Pm-3m SrMnO3(100) on I-4 Cu2ZnSnS4(100) | r2SCAN+rVV10 with HSE06 band edges | valence offset (film less substrate) -0.585 eV | conduction offset (film less substrate) 0.0359 eV
cubic LaAlO3(110)/rhombohedral Sb2Te3(0001) interface | r2SCAN+rVV10 with HSE06 band edges | valence offset (film less substrate) -2.73 eV | conduction offset (film less substrate) 1.93 eV
cubic CsF(100)/monoclinic As2Se3(010) interface | r2SCAN+rVV10 with HSE06 band edges | valence offset (film less substrate) -1.64 eV | conduction offset (film less substrate) 3.74 eV
rhombohedral KLaO2(10-14)/tetragonal Sr2TiO4(001) interface | r2SCAN+rVV10 with HSE06 band edges | valence offset (film less substrate) -0.0464 eV | conduction offset (film less substrate) 1.55 eV